- MoReC$_2$S$_2$ (P2/m, #10): SevenNet-l3i5 (machine-learned potential) cell volume per atom 14.5 Å3/atom